DFT results

Task: estimate the r2SCAN+rVV10 result for amorphous Ge5Te85Se10 (remark: a learned potential made the glass).
Answer: vibrational specific heat (harmonic, T = 100 K) 0.174 J/(g K), vibrational specific heat (harmonic, T = 150 K) 0.191 J/(g K), vibrational specific heat (harmonic, T = 200 K) 0.198 J/(g K), vibrational specific heat (harmonic, T = 250 K) 0.201 J/(g K), vibrational specific heat (harmonic, T = 300 K) 0.203 J/(g K) and vibrational specific heat (harmonic, T = 400 K) 0.205 J/(g K)

Task: estimate the r2SCAN+rVV10 result for amorphous Pb46Ga40Te14 oxide (remark: a learned potential made the glass).
Answer: vibrational specific heat (harmonic, T = 100 K) 0.158 J/(g K), vibrational specific heat (harmonic, T = 150 K) 0.207 J/(g K), vibrational specific heat (harmonic, T = 200 K) 0.243 J/(g K), vibrational specific heat (harmonic, T = 250 K) 0.270 J/(g K), vibrational specific heat (harmonic, T = 300 K) 0.290 J/(g K) and vibrational specific heat (harmonic, T = 400 K) 0.314 J/(g K)

Task: estimate the r2SCAN+rVV10 result for amorphous Si–B–Mg–Al–O–N (19.9 at.% Si, 8.8 at.% B, 7.2 at.% Mg, 4 at.% Al, 48.1 at.% O and 12 at.% N) (remark: a learned potential made the glass).
Answer: vibrational specific heat (harmonic, T = 500 K) 1.04 J/(g K) and vibrational specific heat (harmonic, T = 600 K) 1.11 J/(g K)

Task: estimate the r2SCAN+rVV10 result for amorphous AsSbTe (atomic ratio As:Sb:Te = 13:17:70) (remark: a learned potential made the glass).
Answer: vibrational specific heat (harmonic, T = 500 K) 0.207 J/(g K) and vibrational specific heat (harmonic, T = 600 K) 0.207 J/(g K)

Q: What does r2SCAN+rVV10 give for amorphous C31N28Si24H17 at 2.571 g/cm³ (remark: a learned potential made the glass)?
A: The vibrational specific heat (harmonic, T = 500 K) is 1.15 J/(g K) and the vibrational specific heat (harmonic, T = 600 K) is 1.26 J/(g K).

Q: What does r2SCAN+rVV10 give for amorphous Si$_{28}$Al$_{4.2}$Ca$_{2.8}$O$_{65}$ (remark: a learned potential made the glass)?
A: The vibrational specific heat (harmonic, T = 100 K) is 0.267 J/(g K), the vibrational specific heat (harmonic, T = 150 K) is 0.418 J/(g K), the vibrational specific heat (harmonic, T = 200 K) is 0.544 J/(g K), the vibrational specific heat (harmonic, T = 250 K) is 0.650 J/(g K), the vibrational specific heat (harmonic, T = 300 K) is 0.738 J/(g K) and the vibrational specific heat (harmonic, T = 400 K) is 0.871 J/(g K).

Q: What does r2SCAN+rVV10 give for amorphous Sn$_{25.9}$Zn$_{11.1}$O$_{63}$ (remark: a learned potential made the glass)?
A: The vibrational specific heat (harmonic, T = 100 K) is 0.171 J/(g K), the vibrational specific heat (harmonic, T = 150 K) is 0.252 J/(g K), the vibrational specific heat (harmonic, T = 200 K) is 0.315 J/(g K), the vibrational specific heat (harmonic, T = 250 K) is 0.362 J/(g K), the vibrational specific heat (harmonic, T = 300 K) is 0.396 J/(g K) and the vibrational specific heat (harmonic, T = 400 K) is 0.440 J/(g K).

Task: estimate the r2SCAN+rVV10 result for amorphous La$_{18.2}$Ti$_{8.5}$Zr$_{5.9}$Sc$_{4.5}$O$_{62.9}$ (remark: a learned potential made the glass).
Answer: vibrational specific heat (harmonic, T = 100 K) 0.186 J/(g K), vibrational specific heat (harmonic, T = 150 K) 0.277 J/(g K), vibrational specific heat (harmonic, T = 200 K) 0.343 J/(g K), vibrational specific heat (harmonic, T = 250 K) 0.390 J/(g K), vibrational specific heat (harmonic, T = 300 K) 0.423 J/(g K) and vibrational specific heat (harmonic, T = 400 K) 0.463 J/(g K)

Q: What does r2SCAN+rVV10 give for amorphous BC:H (25 at.% B, 61 at.% C and 14 at.% H, density 2.478 g/cm³) (remark: a learned potential made the glass)?
A: The vibrational specific heat (harmonic, T = 500 K) is 1.49 J/(g K) and the vibrational specific heat (harmonic, T = 600 K) is 1.68 J/(g K).

Q: What does r2SCAN give for amorphous FeCoNb (atomic ratio Fe:Co:Nb = 65:18:17) (remark: a learned potential made the glass)?
A: The vibrational specific heat (harmonic, T = 100 K) is 0.225 J/(g K), the vibrational specific heat (harmonic, T = 150 K) is 0.300 J/(g K), the vibrational specific heat (harmonic, T = 200 K) is 0.337 J/(g K), the vibrational specific heat (harmonic, T = 250 K) is 0.356 J/(g K), the vibrational specific heat (harmonic, T = 300 K) is 0.368 J/(g K) and the vibrational specific heat (harmonic, T = 400 K) is 0.380 J/(g K).

Task: estimate the r2SCAN result for amorphous CoHfB (atomic ratio Co:Hf:B = 80:7:13) (remark: a learned potential made the glass).
Answer: vibrational specific heat (harmonic, T = 100 K) 0.205 J/(g K), vibrational specific heat (harmonic, T = 150 K) 0.279 J/(g K), vibrational specific heat (harmonic, T = 200 K) 0.320 J/(g K), vibrational specific heat (harmonic, T = 250 K) 0.346 J/(g K), vibrational specific heat (harmonic, T = 300 K) 0.362 J/(g K) and vibrational specific heat (harmonic, T = 400 K) 0.380 J/(g K)

Q: What does r2SCAN give for amorphous FeCoBP (atomic ratio Fe:Co:B:P = 51:18:8:23) (remark: a learned potential made the glass)?
A: The vibrational specific heat (harmonic, T = 100 K) is 0.244 J/(g K), the vibrational specific heat (harmonic, T = 150 K) is 0.344 J/(g K), the vibrational specific heat (harmonic, T = 200 K) is 0.404 J/(g K), the vibrational specific heat (harmonic, T = 250 K) is 0.440 J/(g K), the vibrational specific heat (harmonic, T = 300 K) is 0.463 J/(g K) and the vibrational specific heat (harmonic, T = 400 K) is 0.489 J/(g K).

Task: estimate the r2SCAN+rVV10 result for amorphous Zn$_{19.5}$In$_{8.5}$Ga$_{7.2}$Si$_{7.2}$O$_{57.5}$ (remark: a learned potential made the glass).
Answer: vibrational specific heat (harmonic, T = 100 K) 0.217 J/(g K), vibrational specific heat (harmonic, T = 150 K) 0.310 J/(g K), vibrational specific heat (harmonic, T = 200 K) 0.383 J/(g K), vibrational specific heat (harmonic, T = 250 K) 0.437 J/(g K), vibrational specific heat (harmonic, T = 300 K) 0.479 J/(g K) and vibrational specific heat (harmonic, T = 400 K) 0.534 J/(g K)

Q: What does r2SCAN give for amorphous NiTiTaN (atomic ratio Ni:Ti:Ta:N = 68:12:11:9) (remark: a learned potential made the glass)?
A: The vibrational specific heat (harmonic, T = 100 K) is 0.197 J/(g K), the vibrational specific heat (harmonic, T = 150 K) is 0.264 J/(g K), the vibrational specific heat (harmonic, T = 200 K) is 0.301 J/(g K), the vibrational specific heat (harmonic, T = 250 K) is 0.322 J/(g K), the vibrational specific heat (harmonic, T = 300 K) is 0.336 J/(g K) and the vibrational specific heat (harmonic, T = 400 K) is 0.351 J/(g K).

Task: estimate the r2SCAN+rVV10 result for amorphous GeTeSe (atomic ratio Ge:Te:Se = 48:25:27) (remark: a learned potential made the glass).
Answer: vibrational specific heat (harmonic, T = 500 K) 0.279 J/(g K) and vibrational specific heat (harmonic, T = 600 K) 0.280 J/(g K)

Task: estimate the r2SCAN+rVV10 result for amorphous Si$_{27.3}$B$_{7.3}$O$_{65.5}$ (remark: a learned potential made the glass; the cells have voids).
Answer: vibrational specific heat (harmonic, T = 100 K) 0.272 J/(g K), vibrational specific heat (harmonic, T = 150 K) 0.422 J/(g K), vibrational specific heat (harmonic, T = 200 K) 0.550 J/(g K), vibrational specific heat (harmonic, T = 250 K) 0.660 J/(g K), vibrational specific heat (harmonic, T = 300 K) 0.755 J/(g K) and vibrational specific heat (harmonic, T = 400 K) 0.903 J/(g K)